According to r2SCAN+rVV10 and r2SCAN, Mg2HgZnSe4 (I-42m) has a max. longitudinal piezo coefficient e of 0.26 C/m2, a longitudinal d_max of 4.9 pC/N, a maximum shear piezoelectric charge constant of 9.1 pC/N, a magnitude of the hydrostatic piezoelectric coefficient d_h of 0.0 pC/N, a maximum longitudinal piezoelectric voltage coefficient of 54.4 mV m/N and a square of the maximum thickness-mode electromechanical coupling factor of 0.8 %.
According to r2SCAN+U and HSE06, SrCoAsO6 (P312) has a max. longitudinal piezo coefficient e of 0.09 C/m2, a longitudinal d_max of 0.6 pC/N, a maximum shear piezoelectric charge constant of 1.2 pC/N, a magnitude of the hydrostatic piezoelectric coefficient d_h of 0.0 pC/N, a maximum longitudinal piezoelectric voltage coefficient of 4.0 mV m/N and a square of the maximum thickness-mode electromechanical coupling factor of 0.0 %.
According to r2SCAN, Ti₂Fe₃As₂ (No. 160) has a max. longitudinal piezo coefficient e of 0.57 C/m2, a longitudinal d_max of 2.7 pC/N, a maximum shear piezoelectric charge constant of 5.4 pC/N, a magnitude of the hydrostatic piezoelectric coefficient d_h of 0.3 pC/N, a maximum longitudinal piezoelectric voltage coefficient of 5.4 mV m/N and a square of the maximum thickness-mode electromechanical coupling factor of 0.2 %.
At the r2SCAN+rVV10 and r2SCAN level, AgMgGaSe₃ (No. 8) shows a max. longitudinal piezo coefficient e of 0.23 C/m2, a longitudinal d_max of 5.0 pC/N, a maximum shear piezoelectric charge constant of 13.4 pC/N, a magnitude of the hydrostatic piezoelectric coefficient d_h of 0.5 pC/N, a maximum longitudinal piezoelectric voltage coefficient of 65.8 mV m/N and a square of the maximum thickness-mode electromechanical coupling factor of 0.8 %.
According to r2SCAN, BeCdSn₂P₄ (No. 82) has a max. longitudinal piezo coefficient e of 0.02 C/m2, a longitudinal d_max of 0.2 pC/N, a maximum shear piezoelectric charge constant of 0.9 pC/N, a magnitude of the hydrostatic piezoelectric coefficient d_h of 0.0 pC/N, a maximum longitudinal piezoelectric voltage coefficient of 1.9 mV m/N and a square of the maximum thickness-mode electromechanical coupling factor of 0.0 %.
According to r2SCAN+rVV10 and r2SCAN, CsErSiS₄ (No. 19) has a max. longitudinal piezo coefficient e of 0.00 C/m2, a longitudinal d_max of 0.3 pC/N, a maximum shear piezoelectric charge constant of 3.3 pC/N, a magnitude of the hydrostatic piezoelectric coefficient d_h of 0.0 pC/N, a maximum longitudinal piezoelectric voltage coefficient of 4.0 mV m/N and a square of the maximum thickness-mode electromechanical coupling factor of 0.0 %.
According to r2SCAN and HSE06, La3BeCrS7 (P63) has a max. longitudinal piezo coefficient e of 1.15 C/m2, a longitudinal d_max of 20.5 pC/N, a maximum shear piezoelectric charge constant of 21.6 pC/N, a magnitude of the hydrostatic piezoelectric coefficient d_h of 8.0 pC/N, a maximum longitudinal piezoelectric voltage coefficient of 114 mV m/N and a square of the maximum thickness-mode electromechanical coupling factor of 9.4 %.
According to r2SCAN+U and HSE06, InCrSbO₆ (No. 102) has a max. longitudinal piezo coefficient e of 0.47 C/m2, a longitudinal d_max of 4.1 pC/N, a maximum shear piezoelectric charge constant of 10.7 pC/N, a magnitude of the hydrostatic piezoelectric coefficient d_h of 0.1 pC/N, a maximum longitudinal piezoelectric voltage coefficient of 19.2 mV m/N and a square of the maximum thickness-mode electromechanical coupling factor of 0.4 %.
According to r2SCAN+rVV10 and r2SCAN, HgCd₂S₃ (No. 9) has a max. longitudinal piezo coefficient e of 0.54 C/m2, a longitudinal d_max of 11.7 pC/N, a maximum shear piezoelectric charge constant of 20.2 pC/N, a magnitude of the hydrostatic piezoelectric coefficient d_h of 0.1 pC/N, a maximum longitudinal piezoelectric voltage coefficient of 98.0 mV m/N and a square of the maximum thickness-mode electromechanical coupling factor of 2.7 %.
At the r2SCAN+rVV10 and r2SCAN level, K₃BiS₃ (No. 198) shows a max. longitudinal piezo coefficient e of 0.05 C/m2, a longitudinal d_max of 2.3 pC/N, a maximum shear piezoelectric charge constant of 4.0 pC/N, a magnitude of the hydrostatic piezoelectric coefficient d_h of 0.0 pC/N, a maximum longitudinal piezoelectric voltage coefficient of 33.4 mV m/N and a square of the maximum thickness-mode electromechanical coupling factor of 0.1 %.
At the r2SCAN and HSE06 level, Sm₃MnGaS₇ (No. 173) shows a max. longitudinal piezo coefficient e of 1.42 C/m2, a longitudinal d_max of 26.8 pC/N, a maximum shear piezoelectric charge constant of 27.9 pC/N, a magnitude of the hydrostatic piezoelectric coefficient d_h of 8.9 pC/N, a maximum longitudinal piezoelectric voltage coefficient of 136 mV m/N and a square of the maximum thickness-mode electromechanical coupling factor of 13.1 %.
At the r2SCAN level, Ag₂BeGeS₄ (No. 82) shows a max. longitudinal piezo coefficient e of 0.27 C/m2, a longitudinal d_max of 5.7 pC/N, a maximum shear piezoelectric charge constant of 14.2 pC/N, a magnitude of the hydrostatic piezoelectric coefficient d_h of 0.0 pC/N, a maximum longitudinal piezoelectric voltage coefficient of 68.1 mV m/N and a square of the maximum thickness-mode electromechanical coupling factor of 0.8 %.
At the r2SCAN+U and HSE06 level, MnV5O12 (C2) shows a max. longitudinal piezo coefficient e of 0.34 C/m2, a longitudinal d_max of 3.7 pC/N, a maximum shear piezoelectric charge constant of 6.3 pC/N, a magnitude of the hydrostatic piezoelectric coefficient d_h of 3.0 pC/N, a maximum longitudinal piezoelectric voltage coefficient of 39.6 mV m/N and a square of the maximum thickness-mode electromechanical coupling factor of 1.3 %.
At the r2SCAN level, SrAl₂O₄ (No. 5) shows a max. longitudinal piezo coefficient e of 0.94 C/m2, a longitudinal d_max of 8.7 pC/N, a maximum shear piezoelectric charge constant of 15.3 pC/N, a magnitude of the hydrostatic piezoelectric coefficient d_h of 4.5 pC/N, a maximum longitudinal piezoelectric voltage coefficient of 121 mV m/N and a square of the maximum thickness-mode electromechanical coupling factor of 9.1 %.
At the r2SCAN level, MgCd2S3 (Imm2) shows a max. longitudinal piezo coefficient e of 0.35 C/m2, a longitudinal d_max of 6.5 pC/N, a maximum shear piezoelectric charge constant of 11.3 pC/N, a magnitude of the hydrostatic piezoelectric coefficient d_h of 0.0 pC/N, a maximum longitudinal piezoelectric voltage coefficient of 87.7 mV m/N and a square of the maximum thickness-mode electromechanical coupling factor of 1.8 %.
At the r2SCAN level, Y₄Al₄O₁₁ (No. 6) shows a max. longitudinal piezo coefficient e of 0.44 C/m2, a longitudinal d_max of 1.6 pC/N, a maximum shear piezoelectric charge constant of 3.6 pC/N, a magnitude of the hydrostatic piezoelectric coefficient d_h of 1.5 pC/N, a maximum longitudinal piezoelectric voltage coefficient of 8.9 mV m/N and a square of the maximum thickness-mode electromechanical coupling factor of 0.3 %.
At the r2SCAN level, Rb₂LiPO₄ (No. 36) shows a max. longitudinal piezo coefficient e of 0.07 C/m2, a longitudinal d_max of 1.3 pC/N, a maximum shear piezoelectric charge constant of 2.4 pC/N, a magnitude of the hydrostatic piezoelectric coefficient d_h of 0.4 pC/N, a maximum longitudinal piezoelectric voltage coefficient of 21.4 mV m/N and a square of the maximum thickness-mode electromechanical coupling factor of 0.1 %.
According to r2SCAN, orthorhombic ZnGeN2 (Pna21) has a max. longitudinal piezo coefficient e of 0.66 C/m2, a longitudinal d_max of 2.4 pC/N, a maximum shear piezoelectric charge constant of 3.7 pC/N, a magnitude of the hydrostatic piezoelectric coefficient d_h of 0.4 pC/N, a maximum longitudinal piezoelectric voltage coefficient of 25.3 mV m/N and a square of the maximum thickness-mode electromechanical coupling factor of 1.2 %.
At the r2SCAN level, RhPS (Pca21) shows a max. longitudinal piezo coefficient e of 0.20 C/m2, a longitudinal d_max of 0.9 pC/N, a maximum shear piezoelectric charge constant of 1.7 pC/N, a magnitude of the hydrostatic piezoelectric coefficient d_h of 0.0 pC/N, a maximum longitudinal piezoelectric voltage coefficient of 5.7 mV m/N and a square of the maximum thickness-mode electromechanical coupling factor of 0.1 %.
At the r2SCAN+rVV10 and r2SCAN level, GaSb shows a max. longitudinal piezo coefficient e of 0.26 C/m2, a longitudinal d_max of 2.9 pC/N, a maximum shear piezoelectric charge constant of 5.1 pC/N, a magnitude of the hydrostatic piezoelectric coefficient d_h of 0.0 pC/N, a maximum longitudinal piezoelectric voltage coefficient of 20.2 mV m/N and a square of the maximum thickness-mode electromechanical coupling factor of 0.4 %.
At the r2SCAN+rVV10 and r2SCAN level, WMo₃Te₂Se₆ (No. 156) shows a max. longitudinal piezo coefficient e of 0.09 C/m2, a longitudinal d_max of 0.7 pC/N, a maximum shear piezoelectric charge constant of 1.3 pC/N, a magnitude of the hydrostatic piezoelectric coefficient d_h of 0.2 pC/N, a maximum longitudinal piezoelectric voltage coefficient of 4.2 mV m/N and a square of the maximum thickness-mode electromechanical coupling factor of 0.0 %.
According to r2SCAN+U and HSE06, SrLaMnNbO6 (Pc) has a max. longitudinal piezo coefficient e of 0.55 C/m2, a longitudinal d_max of 3.0 pC/N, a maximum shear piezoelectric charge constant of 6.0 pC/N, a magnitude of the hydrostatic piezoelectric coefficient d_h of 1.8 pC/N, a maximum longitudinal piezoelectric voltage coefficient of 10.5 mV m/N and a square of the maximum thickness-mode electromechanical coupling factor of 0.4 %.
According to r2SCAN, AgAl₃As₂Se₂ (No. 115) has a max. longitudinal piezo coefficient e of 0.08 C/m2, a longitudinal d_max of 1.3 pC/N, a maximum shear piezoelectric charge constant of 2.8 pC/N, a magnitude of the hydrostatic piezoelectric coefficient d_h of 0.0 pC/N, a maximum longitudinal piezoelectric voltage coefficient of 15.9 mV m/N and a square of the maximum thickness-mode electromechanical coupling factor of 0.1 %.
According to r2SCAN, BaSrMg₂F₈ (No. 82) has a max. longitudinal piezo coefficient e of 0.21 C/m2, a magnitude of the hydrostatic piezoelectric coefficient d_h of 0.0 pC/N, a square of the maximum thickness-mode electromechanical coupling factor of 0.5 %, a max. e31,f (clamped film) of 0.33 C/m2 and a maximum harvesting FOM (e_31,f)²/(ε_0ε_r) of 1.2 GPa.